DFT results

NbScP (Pnma) / vdW-DF3-opt1 (remark: doubtful: it includes the strain energy of another functional's geometry) / formation energy from the elements: -1.12 eV per atom
Lu2SiGeO7 (Cm) / TPSS (remark: doubtful: it includes the strain energy of another functional's geometry) / formation energy from the elements: -2.94 eV per atom
BaIrRhB2 (I-4m2) / LDA (remark: doubtful: it includes the strain energy of another functional's geometry) / formation energy from the elements: -0.47 eV per atom
YAu4 (C2/m) / HSE06 (remark: doubtful: it includes the strain energy of another functional's geometry) / formation energy from the elements: -0.61 eV per atom
Zr2YN3 (P-3m1) / r²SCAN / formation energy from the elements: -1.97 eV per atom
Zn2Cu4Si2TeSe7 (P1) / HSE06 / formation energy from the elements: -0.51 eV per atom
Sn2Cu9Mg (R-3m) / SevenNet-0 (machine-learned potential) / formation energy from the elements: 0.00 eV per atom
TaZr2Se6 (R-3) / vdW-DF2 / formation energy from the elements: -1.14 eV per atom
GaPtNb6 (I4/mmm) / PET-MAD-S 1.6 (machine-learned potential) / formation energy from the elements: -0.30 eV per atom
Pb2CaBr6 (C2/m), 2D sheet, 1L / r²SCAN+rVV10 / formation energy from the elements: -1.60 eV per atom
AlTi3 (I4/mmm) / r²SCAN-L (remark: doubtful: it includes the strain energy of another functional's geometry) / formation energy from the elements: -0.27 eV per atom; vs experimental value: AlTi3 (ε): formation enthalpy -110 kJ/mol
LaAgSeTe (R-3m) / r²SCAN+rVV10 / formation energy from the elements: -1.37 eV per atom
BaLaZn4 (P6/mmm) / r²SCAN+SOC / formation energy from the elements: -0.32 eV per atom
Hf2Sr3O7 (Ccce) / r²SCAN+D3(BJ) / formation energy from the elements: -3.58 eV per atom
In8SiGe3O4 (C2) / optB88-vdW (remark: doubtful: it includes the strain energy of another functional's geometry) / formation energy from the elements: -0.52 eV per atom
WTa2HfC4 (R3m) / AM05 (remark: doubtful: it includes the strain energy of another functional's geometry) / formation energy from the elements: -0.56 eV per atom
Co4IrTi (F-43m) / PBEsol / formation energy from the elements: -0.23 eV per atom
Sc4SbBi3 (P2/c) / LDA (remark: doubtful: it includes the strain energy of another functional's geometry) / formation energy from the elements: -0.87 eV per atom
CaIrPtSi2 (P4/nmm) / r²SCAN / formation energy from the elements: -1.03 eV per atom
PtSnTiSe6 (P312), 2D sheet, 1L / r²SCAN (remark: doubtful: it includes the strain energy of another functional's geometry) / formation energy from the elements: -0.65 eV per atom
Sn4S4TeSe3 (Pm) / HSE06+D3(BJ) (remark: doubtful: it includes the strain energy of another functional's geometry) / formation energy from the elements: -0.45 eV per atom
Sr4Mg4GaSn3 (Pm) / SCAN+rVV10 (remark: doubtful: it includes the strain energy of another functional's geometry) / formation energy from the elements: -0.58 eV per atom
thortveitite-type Sc2Si2O7 / PBEsol / formation energy from the elements: -3.27 eV per atom
Pb3TeSeBr2 (P-1) / revTPSS (remark: doubtful: it includes the strain energy of another functional's geometry) / formation energy from the elements: -0.66 eV per atom
MoCrNb (Imma) / optB88-vdW (remark: doubtful: it includes the strain energy of another functional's geometry) / formation energy from the elements: 0.07 eV per atom
W4NbTa3 (Pmmm) / PET-MAD-S 1.6 (machine-learned potential) / formation energy from the elements: -0.07 eV per atom
YSc3Ni4 (R-3m) / HSE06 (remark: doubtful: it includes the strain energy of another functional's geometry) / formation energy from the elements: -0.46 eV per atom
Al5ZnSc6 (Cmmm) / r²SCAN+D3(BJ) / formation energy from the elements: -0.50 eV per atom
Bi2ZnSc6 (P-62m) / LDA (remark: doubtful: it includes the strain energy of another functional's geometry) / formation energy from the elements: -0.49 eV per atom
AuIr2Y3Mg3 (P-62m) / r²SCAN-L (remark: doubtful: it includes the strain energy of another functional's geometry) / formation energy from the elements: -0.71 eV per atom
ZrTiNb2N4 (P3m1) / PBEsol / formation energy from the elements: -1.56 eV per atom
CuZr3N (Cmcm) / TM (remark: doubtful: it includes the strain energy of another functional's geometry) / formation energy from the elements: -0.91 eV per atom